r2SCAN on HSE06 geometries predicts that Si-site Cr in orthorhombic Si2N2O (Cmc2_1, no. 36) (charge -2, spin 2, about C1 symmetry, nucleus: Si with 1 O at 1.65 Å and 3 N at 1.65 to 1.76 Å, 3.03 Å from the atom with the most spin) (remark: the isotropic part lacks core polarization) has an isotropic ²⁹Si hyperfine coupling a of -6.24 MHz and an axial ²⁹Si hyperfine coupling b (A∥ = a + 2b) of -0.45 MHz. PBEsol on HSE06 geometries predicts that interstitial Li next to a Si vacancy in Si (charge +1, spin 1, about C3v symmetry, nucleus: Si with 4 Si at 2.36 to 2.37 Å, 3.69 Å from the atom with the most spin, mean of 3 alike) (remark: the isotropic part lacks core polarization) has an isotropic ²⁹Si hyperfine coupling a of -8.89 MHz and an axial ²⁹Si hyperfine coupling b (A∥ = a + 2b) of -2.11 MHz. r2SCAN on HSE06 geometries gives Si-site Ir in β-Si3N4 (charge -2, spin 1/2, about C1 symmetry, nucleus: Si with 4 N at 1.64 to 1.76 Å, 3.14 Å from the atom with the most spin) (remark: the ground state is unsure; the isotropic part lacks core polarization) an isotropic ²⁹Si hyperfine coupling a of 9.17 MHz and an axial ²⁹Si hyperfine coupling b (A∥ = a + 2b) of -1.01 MHz. hybrid DFT (HSE06) predicts that interstitial Rh in 4H-SiC (4H polytype, charge 0, spin 1/2, about C1 symmetry, nucleus: Si with 4 C at 1.85 to 2.01 Å and 1 Rh at 2.30 Å, 1.93 Å from the atom with the most spin) (remark: the isotropic part lacks core polarization) has an isotropic ²⁹Si hyperfine coupling a of 15.8 MHz and an axial ²⁹Si hyperfine coupling b (A∥ = a + 2b) of 0.46 MHz.